r2SCAN run on BiOSe (I4/mmm), O and Se on each other's sites, charge: 0 finished: energy to exchange two nearby atoms = 2.41 eV
r2SCAN run on monoclinic MnOF₂(111̄) slab (P2₁/c), F termination above F and MnF, from the bulk band edges finished: electron affinity = 5.49 eV